Formula & Symmetry & Functional & Result \\
\hline
triclinic Li2Ca2P6O18·8H2O & P-1, no. 2 & r2SCAN & shortest H–O bond length 0.97 Å; shortest P–O bond length 1.48 Å; shortest Li–O bond length 2.04 Å; shortest Ca–O bond length 2.33 Å \\
Sr2Zn2Al & C2/m & r2SCAN & distance between nearest zinc atoms 2.58 Å; shortest Zn–Al bond length 2.67 Å; shortest Sr–Zn bond length 3.24 Å \\
monoclinic C4H7KO6 & Cc, no. 9 & r2SCAN+rVV10 & shortest H–O bond length 0.98 Å; shortest H–C bond length 1.09 Å; shortest C–O bond length 1.22 Å; shortest K–O bond length 2.65 Å \\
tetragonal Al3Y5 & I4/mcm, no. 140 & r2SCAN & distance between nearest aluminum atoms 2.67 Å; shortest Y–Al bond length 3.11 Å \\
tetragonal CoFe & P4mm, no. 99 & r2SCAN & shortest Fe–Co bond length 2.43 Å \\
tetragonal MoMnO4 & I-4, no. 82 & r2SCAN+U+rVV10 & shortest Mo–O bond length 1.76 Å; shortest Mn–O bond length 2.00 Å \\
orthorhombic V5P2N & Pbam, no. 55 & r2SCAN & shortest V–N bond length 1.97 Å; shortest V–P bond length 2.31 Å \\
tetragonal Zn4MoTi5 & P4/mmm, no. 123 & r2SCAN & shortest Ti–Mo bond length 2.69 Å; shortest Ti–Zn bond length 2.72 Å \\
tetragonal AgPtCa4 & P4/mmm, no. 123 & r2SCAN & shortest Ca–Pt bond length 3.04 Å; shortest Ca–Ag bond length 3.14 Å \\
rhombohedral Al3PtSc2 & R-3m, no. 166 & r2SCAN & shortest Pt–Al bond length 2.62 Å; shortest Sc–Al bond length 3.06 Å \\
Hf3AuC & Cmcm & r2SCAN & shortest Hf–C bond length 2.28 Å; shortest Hf–Au bond length 2.84 Å \\
cubic CaNa10Si12 & I-43m, no. 217 & r2SCAN & distance between nearest silicon atoms 2.44 Å; shortest Ca–Si bond length 2.91 Å; shortest Na–Si bond length 3.07 Å \\
rhombohedral Zn4Au3 & R-3m, no. 166 & r2SCAN & shortest Au–Zn bond length 2.54 Å \\
tetragonal CaBaGe & P4/nmm, no. 129 & r2SCAN & shortest Ca–Ge bond length 3.07 Å; shortest Ba–Ge bond length 3.32 Å \\
tetragonal RuZr3 & P4/mmm, no. 123 & r2SCAN & shortest Zr–Ru bond length 2.82 Å; distance between nearest zirconium atoms 3.15 Å \\
monoclinic Mo2P & P21/m, no. 11 & r2SCAN & shortest Mo–P bond length 2.40 Å \\
monoclinic CuPbK2Cl6 & P21/c, no. 14 & r2SCAN+U+rVV10 & shortest Cu–Cl bond length 2.28 Å; shortest Pb–Cl bond length 2.82 Å; shortest K–Cl bond length 3.10 Å \\
orthorhombic Pb4PdCs3 & Pmmn, no. 59 & r2SCAN & shortest Pd–Pb bond length 2.75 Å; shortest Cs–Pb bond length 3.81 Å \\
cubic Sn2Ac2O7 & Fd-3m, no. 227 & r2SCAN & shortest Sn–O bond length 2.10 Å; shortest Ac–O bond length 2.37 Å \\
Ta2PtAl3 & P63/mmc & r2SCAN & distance between nearest aluminum atoms 2.51 Å; shortest Pt–Al bond length 2.52 Å; distance between nearest tantalum atoms 2.85 Å \\
monoclinic PuBa2Cs3O6 & C2/m, no. 12 & r2SCAN+U & shortest Pu–O bond length 2.17 Å; shortest Ba–O bond length 2.71 Å; shortest Cs–O bond length 2.99 Å \\
tetragonal La4GeTe3 & I4/mmm, no. 139 & r2SCAN+rVV10 & shortest La–Ge bond length 3.04 Å; shortest La–Te bond length 3.21 Å \\
Sr3Rh2O6 & R-3c & r2SCAN & shortest Rh–O bond length 2.03 Å; shortest Sr–O bond length 2.50 Å \\
monoclinic Ga2BaI4 & C2/m, no. 12 & r2SCAN+rVV10 & shortest Ga–I bond length 3.13 Å; shortest Ba–I bond length 3.42 Å \\
tetragonal CrLiF4 & I41md, no. 109 & r2SCAN+U & shortest Cr–F bond length 1.86 Å; shortest Li–F bond length 1.94 Å \\
tetragonal Al3InPt4Sr2 & P-4m2, no. 115 & r2SCAN & shortest Pt–Al bond length 2.50 Å; shortest Pt–In bond length 2.67 Å; shortest Sr–Pt bond length 3.32 Å \\
cubic Al4Pt13La6 & Im-3m, no. 229 & r2SCAN & shortest Pt–Al bond length 2.61 Å; shortest La–Pt bond length 2.94 Å \\
Ba2CdO2I2 & C2/m & r2SCAN+rVV10 & shortest Cd–O bond length 2.05 Å; shortest Ba–O bond length 2.57 Å; shortest Cd–I bond length 3.35 Å \\
tetragonal ZnMg2AsN & P4/mmm, no. 123 & r2SCAN & shortest Zn–N bond length 2.00 Å; shortest Mg–N bond length 2.13 Å; shortest Mg–As bond length 2.92 Å \\
monoclinic ZrPbO3 & P21/c, no. 14 & r2SCAN & shortest Zr–O bond length 2.03 Å; shortest Pb–O bond length 2.24 Å \\
monoclinic GaCr3N & P21/m, no. 11 & r2SCAN & shortest Cr–N bond length 1.99 Å; shortest Cr–Ga bond length 2.58 Å \\
tetragonal Sn4Ni8MgSr & I422, no. 97 & r2SCAN & distance between nearest nickel atoms 2.45 Å; shortest Ni–Sn bond length 2.53 Å; shortest Mg–Ni bond length 2.93 Å; shortest Sr–Ni bond length 3.07 Å \\